Task: estimate the PBE0@PBE result for the (101) surface of Ca4SiGe [No. 123] (8.2 Å film).
Answer: ionization energy 3.44 eV

Task: estimate the PBE result for Sb substituting for Bi in Laves phase CsBi2 [Fd-3m] (1 in 16).
Answer: substitutional energy 0.10 eV

Task: estimate the PW91 result for the (110) surface of InAlSb2 [No. 122] (9.0 Å film).
Answer: ionization energy 4.78 eV

Q: What does LDA give for Ni2GeSi [No. 4]?
A: The density of states N(E) averaged over approximately E_F ± 0.2 eV is 0.351 states/eV per atom.

Q: What does PBE give for Ti3VO8 [Cm]?
A: The computed electronic band gap is 0.00 eV.

Q: What does PBEsol give for Nb substituting for W (next to 8 Al and 4 Cu) in W2NiCuAl4 [P4/mmm] (12.5% Nb)?
A: The cell parameter a is 3.820 angstrom, the lattice parameter c is 7.668 angstrom, the mean distance between the dopant and its 12 nearest neighbours is 2.748 angstrom and the relative change in mean atomic volume is 0.713 %.

Q: What does LDA give for the neutral v(Cd) defect (site 2 of 2) in MgCd2Zn3O6 [No. 156] (36-atom cell) (remark: doubtful: the moment doesn't fit the electron count, so bands are partly filled on this k-mesh)?
A: The total magnetization of the cell is 0.814 Bohr magnetons and the largest atomic spin magnetic moment is 0.112 Bohr magnetons.

Task: estimate the r2SCAN+D3(BJ) result for a 2D slab of BiSbTe3 [No. 160] (2 layers) (remark: doubtful).
Answer: electron affinity 4.23 eV

Q: What does HSE06@PBE give for the neutral Si(Ge) defect (site 7 of 10) in Ge5Si3 [No. 1] (32-atom cell)?
A: The computed widest band gap in the vicinity of the Fermi level is 0.839 eV and the computed electronic gap between occupied and empty levels is 0.839 eV.

Task: estimate the r2SCAN result for Au substituting for Mg in MgO [Fm-3m] (12.5% Au).
Answer: total magnetization of the cell 1 Bohr magnetons and largest atomic spin magnetic moment 0.493 Bohr magnetons

Q: What does PBE give for MgSn2Br6 [No. 162]?
A: The effective mass of electrons is 0.34 m0.

Q: What does PET-MAD-S 1.6 (machine-learned potential) give for TiSiC2 [No. 160]?
A: The C44 is 65.44 GPa, the VRH Poisson's ratio is 0.271, the longitudinal sound speed in the polycrystalline material is 9.370 km s⁻¹, the transverse acoustic velocity v_T in polycrystalline form is 5.254 km s⁻¹ and the θ_D from elastic constants is 767.5 K.

Q: What does PBE give for a 2D slab of Al6Se5S?
A: The electron affinity is 3.88 eV.

Q: What does LAK give for the (11-20) surface of In2NP [No. 156] (3.9 Å film) (remark: doubtful: it includes the strain energy of another functional's geometry)?
A: The γ_surf is 0.45 J/m^2.

Task: estimate the PBE result for GeSiO4 [No. 20] (remark: doubtful: it includes the strain energy of another functional's geometry).
Answer: E_f -2.07 eV atom⁻¹

Q: What does PET-MAD-S 1.6 (machine-learned potential) give for the (111) surface of Au [Im-3m] (9.4 Å film)?
A: The γ_surf is 0.99 J/m^2.
In experiments on Au (fcc, Fm-3m), the mean surface energy is 1.4 J/m².